rev-vdW-DF2 with HSE06 band edges gives the Ta_Mo defect in 2H-MoS2 (using elemental reference phases for the atomic chemical potentials) (remark: not checked against measurements) a ΔH_f (E_F = E_VBM + E_g/2) of -1.06 eV and a most stable charge state with the Fermi level at midgap of -1 e.
RPBE-D3//r2SCAN+rVV10 gives SiH2 adsorbed on H-terminated Si(111), with one H on each top Si atom (coverage 0.87 per nm², reacted: SiH3 (with H from the surface, on Si)) (remark: not checked against measurements) a reactive adsorption energy from the gas (negative if exothermic) of -2.74 eV.
harmonic transition-state theory on rev-vdW-DF2 predicts that the dissociation of SiI2N(C(CH3)(NCH(CH3)2))(CH(CH3)2)* into SiIN(C(CH3)(NCH(CH3)2))(CH(CH3)2)* and I* on the Si-terminated CoSi2(111) surface (remark: this method missed its lab check on barriers) has a log10 of the forward rate constant in s⁻¹ at 200 °C of 12.1, a log10 of the forward rate constant in s⁻¹ at 300 °C of 12.2, a log10 of the forward rate constant in s⁻¹ at 400 °C of 12.3 and a log10(k_rev/s⁻¹) at 300 °C, per site at unit coverages of 6.2.
r2SCAN+rVV10 predicts that TiCl4 on (2×2)-reconstructed GaAs(100) with one H per surface As dimer (0.78 intact molecules per nm²) has an energy cost of deforming the surface to its adsorbed geometry of 0.19 eV, a molecular deformation energy on adsorption of 1.01 eV, an adsorbate-surface interaction energy E_int at the adsorbed geometry of -1.93 eV, a ΔE_c,nl on adsorption (nonlocal dispersion term) of -0.45 eV, a change in zero-point vibrational energy on adsorption of 0.01 eV and a maximum harmonic frequency of the adsorbate of 469 cm^-1.
ωB97M-V/SMD//B3LYP-D4 with no outer waters predicts that [LaCl(OH)(H2O)7]⁺ dissolved in water (capped square antiprismatic, singlet) has an E(HOMO) of -9.906 eV, a lowest virtual orbital energy ε_L (possibly a diffuse state) of 0.349 eV, a continuum solvation energy of -393.3 kJ mol⁻¹ and an electric dipole moment with respect to the center of mass of 12.12 D.
r2SCAN ΔSCF on r2SCAN+rVV10 geometries predicts that a surface In atom (bonded to 4 O, and to Cl of the adsorbate; 0.8 Å below the adsorbate-free surface's top heavy atom) beside the adsorbed product of the step HfCl4 → HfCl3* + Cl* on bixbyite In2O3 exposing an adsorbate-free (111) plane (adsorbed at a surface density of 0.56 × 10¹⁴ per cm²) (remark: its lab check passed, but had no case like this; the product may have lower forms) has an indium 3d5/2 core-electron binding energy shift (ΔCEBE) from the same level in the substrate of 0.37 eV, an initial-state In 3d5/2 chemical shift referenced to the substrate signal of 0.30 eV and a relaxation contribution to the In 3d5/2 chemical shift with respect to the substrate peak of 0.07 eV.
transition-state theory on r2SCAN+rVV10 gives the reaction Si-C + HF → Si-F + H-C of one molecule with one Si-C bond in amorphous SiC:H with a hydrogen content of 42 at.% (simulation cell Si40C44H60) (for a representative 1.95 Å bond between the Si under attack (bound to 1 H, 3 C) and the leaving-group C (bound to 4 Si, at 108°, 109° and 110° to the bond)) (remark: not checked against measurements; the glass is a bond-switching model; the highest of 2 saddles; a higher saddle may lie on the way; no tunnelling or back reaction) a lg A at 25 °C (prefactor A in s⁻¹, incl. ZPVE contribution) of 13.2, a decadic logarithm of the rate coefficient in s⁻¹ for a molecule in the site neighbouring the bond at 400 °C of -2.7, a lg r at 400 °C (reaction frequency r per bond in s⁻¹, gas uptake equilibrated at 1 bar) of -8.8, a lg A at 400 °C (prefactor A in s⁻¹, incl. ZPVE contribution) of 12.5, a decadic logarithm of the rate coefficient in s⁻¹ for a molecule in the site neighbouring the bond at 900 °C of 3.5 and a lg r at 900 °C (reaction frequency r per bond in s⁻¹, gas uptake equilibrated at 1 bar) of -2.8.
HSE06 predicts that substitutional F at the O site in low-density amorphous InGaZnO4 (ρ = 5.53 g/cm³) (O site originally coordinated by Ga (1.86 Å), Zn (1.96 Å) and In (2.11 Å)) (remark: a learned potential made the glass; not checked against measurements; one site in one model) has a reaction energy ΔE for V_O (charge 0) + ½F2 → filled site (charge +1) with E_F at the conduction band minimum (negative if favourable) of -4.45 eV and a reaction energy ΔE for V_O (charge +2) + ½F2 → filled site (charge +1) with E_F at the conduction band minimum (negative if favourable) of -4.60 eV.
ωB97X-D3(BJ) predicts that the transition state of the gas-phase reaction HfI4 + Si(NH2)3 → HfI3 + SiI(NH2)3 (doublet path; second reactant: a molecular model of a K centre, which is a threefold Si with an unpaired electron; surface modeled: silicon nitride) (remark: another of the model's groups binds in the highest saddle, which may lie too low) has an absolute value of the imaginary frequency of 53 cm^-1, a hafnium–nitrogen interatomic distance for the additional bond joining the reactants of 2.37 Å, a Mayer bond index of the additional Hf–N bond joining the two reactants of 0.40, a hafnium–silicon interatomic distance for the additional bond joining the reactants of 2.89 Å, a Mayer bond index of the additional Hf–Si bond joining the two reactants of 0.42 and a sum of Hirshfeld charges on the atoms of the first reactant of -0.28 e.
HSE06 gives N on O's site in amorphous In-Ga-Zn oxide (In:Ga:Zn = 1:1:2) (at an O site originally bonded to Ga at 1.84 Å, Ga at 1.88 Å, Zn at 1.97 Å) (remark: a learned potential made the glass; not checked against measurements, and a related check on crystals missed; a single hole may be bound too weakly; one site in one model) an E_CBM - E(0/-) of 0.56 eV and an E(0/-) - E_VBM of 1.95 eV.
ωB97X-D3(BJ) predicts that the transition state of the gas-phase reaction Ti(N(CH3)2)4 + Si(NH2)4 → Ti(NHSi(NH2)3)(N(CH3)2)3 + HN(CH3)2 (singlet path; second reactant: a molecular model of an amino group; surface modeled: silicon nitride) (remark: another of the model's groups binds in the highest saddle, which may lie too low) has an interatomic distance R(H-N) of the incipient bond of 1.36 Å and a forming-bond H-N Mayer BO of 0.37.
scalar-relativistic r2SCAN gives the N + Mg system (two neutral atoms in free space) (lowest-energy spin-unrestricted solution found) a ⟨S**2⟩ at r = 0.7 Å of 0.75, a ⟨S**2⟩ at r = 0.8 Å of 0.75, a ⟨S**2⟩ at r = 0.9 Å of 0.75, a ⟨S**2⟩ at r = 1 Å of 0.75, a ⟨S**2⟩ at r = 1.1 Å of 0.75 and a ⟨S**2⟩ at r = 1.2 Å of 0.75.
r²SCAN predicts that an In atom (with a share of the trapped electrons; neighbours O at 2.07, 2.15 and 2.42 Å; nearest metal Zn at 2.80 Å; 2.72 Å from the defect) at interstitial H (charge -1; as a hydroxyl; nearest metals Zn at 2.5 Å, Zn at 2.6 Å, In at 2.7 Å, In at 2.8 Å and Zn at 2.9 Å) in a-InGaZnO (In:Ga:Zn = 1:1:4) (remark: a learned potential made the glass; it may ionize in a larger cell; metals trap two of the electrons, and in HSE06 such forms are almost never as stable as charge +1) has a s-electron gain inside the atomic sphere vs. the same atom with no defect of 0.22.
r²SCAN predicts that Sr on Si's site in α-Si3N4 [P31c] (on the 6c site with 4 N neighbours at a mean 1.74 Å) (remark: this charge state isn't settled) has a Sr local moment for q = +3 (PAW sphere) of 0.00 Bohr magnetons.
RPBE//r2SCAN+rVV10 predicts that the reaction C4H7O* → C3H7* + CO* at a full inhibitor layer of butanal (bound by butanal → C4H7O* + H*; 3.8 per nm²) on bare C54 TiSi2(001) surface (surface cell area 1.57 nm²) (remark: r2SCAN+rVV10 missed its lab check on layers' densities and losses; the slab has a lower form) has an activation energy barrier of 1.45 eV.
binary-encounter-Bethe (BEB) theory on Hartree-Fock orbitals with an ωB97M-V threshold gives gaseous SnH2I (name: dihydridoiodotin) (remark: not checked against measurements) a total electron-impact ionization cross section at 10 eV of 0.293 Å², a total electron-impact ionization cross section at 12 eV of 1.33 Å², a total electron-impact ionization cross section at 15 eV of 3.43 Å², a total electron-impact ionization cross section at 20 eV of 6.16 Å², a total electron-impact ionization cross section at 30 eV of 9.12 Å² and a total electron-impact ionization cross section at 50 eV of 10.5 Å².